First-principles data

Calculations on the gas-phase reaction Sn(iBu)4 → SnH(iBu)3 + Me2C=CH2 with PBE0-D3(BJ) (remark: not checked against measurements) yield a reaction enthalpy at 298 K of 99.9 kJ/mol and a reaction entropy at 298 K and 1 bar of 184 J/(mol K).
With RPBE//rev-vdW-DF2, we obtain for the reaction Ta(N(CH3)2)4N* + H* → Ta(N(CH3)2)3N* + HN(CH3)2* on N-terminated ε-TaN(10-11) an activation barrier from the separately adsorbed reactants of 2.20 eV.
Calculations on a C atom (in CH3; bonded to 3 H, and to 3 Cu of the surface) of the adsorbed product of the step SiMe3* → SiMe2* + Me* (earlier: SiMe3(NMe2) dissociates at its bond to NMe2) on bare (111)-oriented copper surface (areal coverage of 1.14 per square nanometer) with r2SCAN+rVV10 (remark: the product may have lower forms) yield a bond length C-H of 1.10 Å, a shortest bond length C-Cu (to the surface) of 2.17 Å, a longest bond length C-Cu (to the surface) of 2.24 Å and a height above the adsorbate-free surface's top heavy atom of 1.7 Å.
Calculations on CHCHCHCHCCHC* + O* → CCHCHCHCCHC* + OH* on Ir(111) with rev-vdW-DF2 (remark: not checked against measurements) yield a reaction energy (each species adsorbed separately) of 0.13 eV.
Calculations on the gas-phase dissociative ionization e⁻ + PFBr2 → PBr2⁺ + F + 2 e⁻ with PBE0-D3(BJ)//ωB97X-D3(BJ) (remark: not checked against measurements) yield a thermochemical threshold energy at 0 K of 13.20 eV.
With r2SCAN+rVV10 + spin-orbit coupling, we obtain for mixed Mo/Te divacancy in a suspended 2H-MoTe2 monolayer (remark: such values missed their lab check) a transition level above valence band (-1/-2) of 1.24 eV, a transition level below conduction band (-1/-2) of -0.21 eV and a transition level relative to the vacuum level (-1/-2) of -3.70 eV.
Calculations on an O atom (of a hydroxyl; neighbours In at 2.22 Å (which has 4 O), In at 2.28 Å (5 O), In at 2.47 Å (6 O); H at 0.980 Å; 0.98 Å from the defect) at an O vacancy holding two H (charge +2; as one H on metal and a hydroxyl; the missing O was bonded to 4 In; nearest metals In at 2.0 Å, In at 2.1 Å, In at 2.7 Å, In at 2.8 Å and In at 3.8 Å) in non-crystalline In2O3 with HSE06 on r2SCAN geometries (remark: such values missed their lab check; a learned potential made the glass) yield a quadrupole coupling C_Q of ¹⁷O of -5.06 MHz and a field-gradient asymmetry η of 0.83.
With HSE06, we obtain for Ti in an interstitial position (Ti_{i}) in 4H-SiC (4H polytype, charge +3, spin 1/2, about Cs symmetry, nucleus: Ti with 6 C at 1.96 to 2.42 Å and 6 Si at 2.23 to 2.54 Å, part of the defect and with the most spin) (remark: not checked against measurements) a quadrupole coupling eQVzz/h of ⁴⁷Ti of 38.5 MHz and a field-gradient asymmetry η of 0.48.
Calculations on oxygen interstitial in an platinum(111)/amorphous Al2O3/platinum(111) stack (at a depth of 3.9 Å into the electrode from interface 1, 9.9×10¹³ cm⁻²) with HSE06 (remark: one site in one model; includes a wider rearrangement of the stack; run without spin; not checked against measurements) yield a formation energy at the electrode's Fermi level (against O2 molecules) of 0.85 eV.
With r2SCAN+rVV10//PBE0-D3(BJ), we obtain for the gas-phase reaction Ta(CH3O)5 → Ta(CH3O)4 + CH3O (remark: not checked against measurements) a reaction enthalpy at 298 K of 413.1 kJ/mol.
Calculations on a 6-atom Cu cluster on the bare GaN(10-10) surface (most stable horizontal arrangement) with r2SCAN+rVV10 yield a shortest Cu-Cu distance within the cluster of 2.34 Å, a shortest distance to a surface N atom of 1.88 Å, a net Bader charge on the cluster of 0.63 e, a net Hirshfeld spin moment on the cluster of 0.0 μB and an adhesion energy against the free cluster frozen in this shape (positive if bound) of 8.26 eV.
Calculations on a 5-layer-thick MoS2 film stacked AbA-CaC-AcA-CbC-BcB (stacking written from the bottom layer up, anion sites capitalized) with r2SCAN+rVV10 (remark: not checked against measurements) yield a conduction band minimum relative to the vacuum above (at 0.53 of the way from Γ to K) of -4.448 eV, a share of the conduction band minimum on layer 1 from the bottom of 8 %, a share of the conduction band minimum on layer 2 from the bottom of 32 %, a share of the conduction band minimum on layer 3 from the bottom of 38 %, a share of the conduction band minimum on layer 4 from the bottom of 17 % and a share of the conduction band minimum on layer 5 from the bottom of 5 %.
Calculations on the gas-phase reaction AlMe3(NCMe) → AlMe3 + MeCN (NCMe: acetonitrile) with a collision-limit estimate on ωB97M-V//PBE0-D3(BJ) (remark: not checked against measurements) yield a log10 of an upper bound on the high-pressure rate constant in s⁻¹ (200 °C) of 10.1, a log10 of an upper bound on the high-pressure rate constant in s⁻¹ (300 °C) of 11.4 and a log10 of an upper bound on the high-pressure rate constant in s⁻¹ (400 °C) of 12.3.
With ωB97M-V/SMD//B3LYP-D4, we obtain for the first transition state in the aqueous cleavage of the Sn-O bond of Sn(OH)3-OSn(OH)3 (a cluster model of SnO2) by HF (no further explicit waters, etchant at 1 mol/L, a path on which the metal first binds the new group; at this point: Sn-F forms and H transfer) a Sn-O Wiberg bond order (bond to the leaving group) of 0.67, an intrinsic atomic orbital charge on the central Sn of 2.00 e, an intrinsic atomic orbital charge on the leaving O of -1.02 e and a Sn-F Wiberg bond order (forming bond) of 0.09.
Calculations on solid Zn(Et)2 (molecular crystal, space group I41md, 2 formula units per primitive cell) with r2SCAN+rVV10//rev-vdW-DF2 (remark: the same calculation in rev-vdW-DF2 missed its lab check on differences between like compounds) yield a static sublimation energy (no vibrations) of 79.7 kJ/mol and a sublimation enthalpy at 298 K of 75.4 kJ/mol.
With r2SCAN, we obtain for the O-site N dopant in a-InGaZnO4 (3 K/ps quench) (O site, defect-free cell: d(O–Ga) = 1.88 Å, d(O–Zn) = 2.02, 2.10 Å, d(O–In) = 2.29 Å) (remark: a learned potential made the glass; not checked against measurements, and a related check on crystals missed; one site in one model; includes a lasting rearrangement of the glass) a transition level above valence band (+1/-1) of 1.17 eV.
With LAK on r2SCAN geometries, we obtain for an In atom (bonded to 5 O; 3.81 Å from the defect) at an O vacancy (charge 0; the missing O was bonded to 1 In, 1 Ga and 1 Zn; nearest metals Ga at 1.4 Å, In at 1.8 Å, Zn at 2.4 Å, Zn at 3.2 Å and Zn at 3.3 Å) in amorphous In-Ga-Zn-O (In:Ga:Zn = 1:1:2) (remark: such values missed their lab check, which had only other elements; a learned potential made the glass) a quadrupole coupling C_Q of ¹¹⁵In of 207 MHz.
With r2SCAN+rVV10, we obtain for (Sr, F) co-doped rutile TiO2 with 1 Sr replacing Ti and 2 F replacing O in 16 formula units (space group P1, fully optimized lattice, most stable atomic arrangement found) (remark: not checked against measurements; the rutile cell can't hold a distortion that may lower it) an effective coordination number of Sr of 5.9, a largest displacement of Sr from its ideal site of 0.29 Å, a largest displacement of O from its ideal site of 0.44 Å and a largest displacement of F from its ideal site of 0.50 Å.
With HSE06, we obtain for the Al-Cu pair (Al_{Si}–Cu_{i}) in alpha-quartz SiO2 (P3221) (charge -1, spin 1/2, about C2 symmetry, nucleus: O with 2 Si at 1.59 to 1.65 Å, 3.54 Å from the atom with the most spin, mean of 2 alike) (remark: this charge is never the stable one) a principal ¹⁷O hyperfine value (smallest in size) of -9.55 MHz, a principal ¹⁷O hyperfine value (middle in size) of -9.69 MHz, a principal ¹⁷O hyperfine value (largest in size) of -15.3 MHz and a core-polarization part of the isotropic ¹⁷O hyperfine coupling of 1.09 MHz.
With r2SCAN-D4//ωB97X-D3(BJ), we obtain for the gas-phase electron-impact dissociative ionization Ta(GeH3)Cl4 + e⁻ → Cl⁺ + Ta(GeH3)Cl3 + 2e⁻ (remark: not checked against measurements) a thermochemical threshold energy at 0 K of 17.01 eV.
Calculations on an inhibitor layer of methoxytrimethylsilane (bound by SiMe3(OMe) + H* → SiC3H9* + CH4O) on amorphous Al2O3 with 7.2 OH per nm² (1.11 nm² cell) with optB88-vdW//r2SCAN+rVV10 (remark: r2SCAN+rVV10 missed its lab check on layers' densities and losses; one patch of a glass that a learned potential made; sensitive to the site; the slab has a lower form; this layer may not form) yield a reaction energy per added molecule (from 0 to 0.9 per nm²) of -0.57 eV, a reaction energy per added molecule (from 0.9 to 1.8 per nm²) of -0.66 eV, a reaction energy per added molecule (from 1.8 to 2.7 per nm²) of -0.52 eV and a reaction energy per added molecule (from 2.7 to 3.6 per nm²) of 0.14 eV.
Calculations on La3Ni4Ga2 (C2/m) (r2SCAN structure, axes b < c < a) with PBEsol + Boltzmann transport with a constant relaxation time (remark: the same calculation in r2SCAN missed its lab check on Hall coefficients for a constant mean free path) yield an ordinary weak-field Hall coefficient at 295 K (negative if electron-like) (averaged over directions) of 1.17 ×10⁻¹⁰ m³/C.
Calculations on the reaction [C4H9S]* + HfCl4 → Cl* + [C4H9S]HfCl3* at a full inhibitor layer of butanethiol (bound by BuSH → C4H9S* + ½ H2; 5.9 per nm²), less one molecule per cell, on Mo (110), bare (A = 1.54 nm², P = 10 Pa) with transition-state theory on rev-vdW-DF2//r2SCAN+rVV10 (remark: not checked against measurements; from a constrained structure, not a true saddle; the separated products may be too high; the top may be a constrained point on the way into the layer; with estimated vibrations) yield a log10 of the net rate per site in s⁻¹, ignoring competing reactions (150 °C) of -18.8, a log10 of the net rate per site in s⁻¹, ignoring competing reactions (250 °C) of -15.2 and a log10 of the net rate per site in s⁻¹, ignoring competing reactions (350 °C) of -12.7.
Calculations on an O atom (bonded to 4 Zn; 3.05 Å from the defect) at interstitial H (charge -1; as H on metal; nearest metals Zn at 1.6 Å, Zn at 1.7 Å, Zn at 2.4 Å, Zn at 2.6 Å and Zn at 3.1 Å) in a-InZnO (In:Zn = 1:5) with LAK on r2SCAN geometries (remark: such values missed their lab check; a learned potential made the glass; usually not the lowest form at this charge; the sign means little, as η is near 1) yield a quadrupole coupling C_Q of ¹⁷O of 2.05 MHz.